compound, space group, system, theory, calculated lowest direct bandgap [eV]
Si3GeSn2, #44, "(1 0 0) surface plane, 6.1 Å film with H-terminated surfaces", DFT-PBEsol, 0.795
InBiO3, #62, -, HSE06@PBE, 3.606